Calculated properties

Crystal  System  Method  Remark  Bader effective charge of titanium in the ground state [e]  Ti Bader charge (core-hole state, incl. hole charge) [e]
TiN(111), with a full layer of O in the places of the next N, and H on one O in three  surface Ti atom (bonded to 2 O and 3 N, and to N of the adsorbate; 1.1 Å below the adsorbate-free surface's top heavy atom; one of 2 alike) beside intact adsorbed NO, coverage 1.08 per nm²  r²SCAN on r²SCAN+rVV10 geometries  an idealized termination; a bond of the surface opens  1.99  1.62